Computed values

compound  symmetry  system  method  remark  hole mass (harmonic mean over directions) [m_e]
SnZnO2  P4mm  -  r²SCAN+rVV10  -  0.862
strontium gallium niobium oxide Sr₂GaNbO₆  Fm3̄m  -  RPBE  doubtful  1.249
gallium scandium aluminum oxide Ga₂ScAlO₆  P1  (100) in-plane biaxial strain of +1.5%, no out-of-plane cell relaxation  GGA-PBEsol  doubtful  3.437
potassium lanthanum tin oxide KLaSn₂O₆  P4/mmm  -  PBE+D3(BJ)  doubtful  1.998
SnCdHgSe₂S₂  C2  -  GGA-PBE  -  0.292
cesium mercury selenide Cs₂HgSe  Pm3̄m  -  GGA-PBE  doubtful  1.736
PZT 50/50  Amm2  -  GGA-PBE  -  0.556
scandium lead niobium oxide ScPb₂NbO₆  Pmm2  -  GGA-PBEsol  doubtful  0.544
Pt₂Ti₂GeSi  R3m  (112̄0)-plane biaxial strain: -1%  GLLB-SC  -  0.788
lead zirconium titanium oxide Pb₃ZrTi₂O₉  Pm  (010) in-plane biaxial strain of +1.6%, no out-of-plane cell relaxation  GGA-PBE  doubtful  0.657
cubic CaTiO3  Pm-3m  at 6 GPa  GGA-PBE  doubtful  1.144
Ca2ScVO6  I4/m  -  r²SCAN+rVV10  doubtful  2.192